At the harmonic transition-state theory on RPBE//rev-vdW-DF2 level, the reaction CH3CH2OH* → CH3CHOH* + H* on Ru(0001) precovered with 1.3 cod per nm² (1.59 nm² cell, cod: 1,5-cyclooctadiene) (remark: any barrier to entering the layer is left out) shows a log10 of the reaction probability per collision from the gas (300 °C, if the layer doesn't block it) of -13.0.

At the DFT-r2SCAN level, an O atom (bonded to 2 Ga and 1 Zn; 3.00 Å from the defect) at an O vacancy (charge 0; the missing O was bonded to 1 In, 1 Ga and 2 Zn; nearest metals In at 1.7 Å, Zn at 1.9 Å, Zn at 2.2 Å, Ga at 2.6 Å and In at 3.6 Å) in amorphous In-Ga-Zn oxide (In:Ga:Zn = 3:2:1) (remark: such values missed their lab check; a learned potential made the glass; includes a lasting rearrangement of the glass) shows a quadrupole coupling C_Q of ¹⁷O of 5.95 MHz and a field-gradient asymmetry η of 0.12.

According to r2SCAN-D4//ωB97X-D3(BJ), gas-phase protolytic ligand exchange between RuF₅ and (CH₃)₂NNH₂ forming Ru(CH₃N(CH₃)NH)F₄ and HF (remark: the same calculation in ωB97M-V missed its lab check on transition metals' reaction enthalpies; spin-contaminated; a ground state's spin is unsure) has a reaction enthalpy at 298 K of -158.5 kJ/mol.

At the HSE06 on r2SCAN+rVV10 geometries level, polar orthorhombic HfO₂ (space group Pca2_1) with 6.25% of the cations replaced by Al and 3.12% of the anions replaced by H (zero external stress, single Hf₃₀Al₂O₆₂H₂ SQS cell, concerted ferroelectric switching by O migration across the cation layers via Pbcm) shows a calculated band gap (at the transition state) of 5.96 eV.

At the DFT (LDA) level, erbium-doped Hf₀.₅Zr₀.₅O₂, antipolar orthorhombic phase (Pbca), 6.25% of cation sites doped, 1.56% of oxygen sites vacant as compensation (in-plane cell vectors of the polar phase's (111) plane scaled by -2% biaxial strain, own orientation of lowest energy, one special quasi-random Hf₁₅Zr₁₅Er₂O₆₃ cell) (remark: not checked against measurements) shows an energy relative to the polar Pca21 film of -12.6 meV per formula unit.

According to HSE06 ΔSCF on r2SCAN geometries, a Ga atom (with a share of the trapped electrons; neighbours O at 1.87, 1.87 and 1.93 Å; nearest metal In at 2.65 Å; 3.41 Å from the defect) at interstitial H (charge -1; as a hydroxyl; nearest metals Ga at 2.4 Å, In at 2.5 Å, In at 2.6 Å, Ga at 2.9 Å and In at 3.1 Å) in amorphous phase of In-Ga-Zn-O with 3:1:1 cation stoichiometry (remark: not checked against measurements; a learned potential made the glass; it may ionize in a larger cell; metals trap two of the electrons, and in HSE06 such forms are almost never as stable as charge +1; includes a lasting rearrangement of the glass; without the cell's charged background, about 0.2 eV higher per unit of positive charge) has a core-level Ga 2p binding-energy shift (relative to its element's mean in the defect-free film) of -0.77 eV.

According to HSE06+rVV10 on r2SCAN+rVV10 geometries, one W atom on free-standing monolayer 1T-TiS2 with one S vacancy in the upper face (remark: not checked against measurements; a lower path may be missing; a trap on the path costs more to leave; assumes that the spin changes freely) has a barrier to pass through the sheet from where it lands (from above) of 0.42 eV and a barrier to pass through the sheet from where it lands (from below) of 0.79 eV.

According to DFT-r2SCAN, diffusion of the interstitial F along the (112)[1-10] symmetric tilt grain boundary in C11b WSi2 (remark: not checked against measurements) has a segregation energy from the same defect in bulk WSi2 (negative if bound) of -3.24 eV.